* GaSe (Cd doping 10^17.3/cm³, Te doping 10^19.5/cm³, growth temp. 750°C, anion share 1): VASP (PBEsol with hybrid band edges) log₁₀ of the free-hole density n_h in cm⁻³ 16.38, log₁₀(compensating charge density/cm⁻³) 16.57, thermodynamic supersaturation -0.0136 eV
* Al-doped 4H-SiC (10^20.45 cm⁻³) grown at 2200 °C with an anion share of 1: VASP (PBEsol) log₁₀ of the free-hole density n_h in cm⁻³ 20.45, acceptor level above the valence band maximum 0.160 eV, thermodynamic supersaturation -0.250 eV